Calculated properties

[DFT-HSE06] defect complex of an oxygen vacancy and an added sulfur atom near the a-Al2O3/a-InGa3Zn2O8 heterointerface, 0.7 Å into the amorphous Al2O3 from interface 1 (remark: one site in one model; its depth differs with its charge): intrinsic atomic orbital charge, S atom, q = +4 = 0.80 e